According to HSE06@PBE, the (100) surface plane of Ga2AlP3 (#119) (7.7 Å film) has an electron affinity of 3.96 eV.